First-principles data

When Y5Cu4Ga [P4/mmm] (+2.4% uniaxial strain along [001]) is calculated with PET-MAD-S 1.6 (machine-learned potential), the V/N is 21 Å3/atom.

We ran PBEsol on Ni6CoSi7 [P4/mmm] (-1.5% biaxial strain in the (100) plane, other dimensions held) and found that its calculated bandgap is 0.0 eV.

When Ga7AlS8 [P3m1] is calculated with PBEsol+D3(BJ), the mh* (harmonic average over directions) is 0.616 mₑ.

When FeNi9Pd2 [P4/mmm] is calculated with TM, the density of states within about 0.4 eV of the Fermi energy is 1.072 states/eV per atom, the electron spin polarization in an energy window around EF is -65.75 % and the largest local spin magnetic moment μ_spin is 2.910 μ_B.

We ran r2SCAN on Ti2SnS4Te2 [Cm] (remark: doubtful: it includes the strain energy of another functional's geometry) and found that its formation energy per atom is -0.9 eV/atom.

When KGaPbS4 [I-4] is calculated with r2SCAN, the electron effective mass m* is 0.82 mₑ.

We ran PET-OMAD-S (machine-learned potential) on In3Lu4Ga [P4/mmm] and found that its K0 is 67 GPa.

When Pd7Cd [Fm-3m] is calculated with vdW-DF3-opt1, the density of states within about 0.2 eV of the Fermi energy is 1.456 states/eV per atom.

We ran r2SCAN on NbVBr6 [Fm-3m] (at 2 GPa) and found that its V/N is 33 Å3/atom.

We ran r2SCAN on V4Ta5 [I4/mmm] and found that its density of states within about 0.2 eV of the Fermi energy is 1.474 states/eV per atom.

When CdOsCl6 [R-3] is calculated with PBEsol, the density of states within about 0.2 eV of the Fermi energy is 0.531 states/eV per atom, the electron spin polarization in an energy window around EF is -87.77 % and the largest local spin magnetic moment μ_spin is 1.039 μ_B.

We ran rev-vdW-DF2 on GeSi2C2 [R3m] and found that its density of states within about 0.2 eV of the Fermi energy is 0.125 states/eV per atom.

When N2O [Pnma] (at 8 GPa) is calculated with r²SCAN+D3(BJ), the V/N is 11 Å3/atom.

When Co2IrNi3Ga2 [P-4m2] (+0.75% biaxial strain in the (001) plane) is calculated with r2SCAN, the density of states within about 0.2 eV of the Fermi energy is 0.584 states/eV per atom, the electron spin polarization in an energy window around EF is -48.81 %, the largest local spin magnetic moment μ_spin is 1.791 μ_B, the E_strained − E_unstrained is 0.693 meV atom⁻¹ and the average in-plane normal stress (+ tensile, − compressive) is 1.246 GPa.

We ran SevenNet-l3i5 (machine-learned potential) on K3SiH7 [P4/mbm] and found that its polycrystalline shear modulus in the Voigt-Reuss-Hill approximation is 6.10 GPa, its Hill Young's modulus EH is 14.40 GPa, its elastic stiffness constant C11 is 7.97 GPa, its elastic stiffness constant C12 is 3.49 GPa, its elastic stiffness constant C13 is 5.72 GPa and its elastic stiffness constant C33 is 37.88 GPa.

When SnTe2 [I4/mcm] (on the lattice of PbTe2) is calculated with WC, the density of states within about 0.2 eV of the Fermi energy is 0.222 states/eV per atom.